Simulation summary

We ran TASK on N-decorated O vacancy near the interface of amorphous Al₂O₃ on amorphous InGaZnO₄ (1.4 Å from interface 2 on the amorphous Al₂O₃ side) (remark: one site in one model; shallow levels aren't counted; includes a wider rearrangement of the stack; a charge that is stable in HSE06 wasn't tried in r2SCAN) and found that its equilibrium trap charge state with EF at Ev of a-InGaZnO₄ is 3 e and its stable charge state with the Fermi level at the conduction band minimum of a-InGaZnO₄ is -1 e.
When H-decorated O vacancy near the interface of amorphous SiO₂ on amorphous InGaZnO₄ (5.6 Å from interface 1 on the amorphous SiO₂ side) is calculated with TASK (remark: one site in one model; shallow levels aren't counted; the passivant doesn't stay bonded at the defect; its depth differs with its charge), the equilibrium trap charge state with EF at Ev of a-InGaZnO₄ is 3 e and the stable charge state with the Fermi level at the conduction band minimum of a-InGaZnO₄ is 1 e.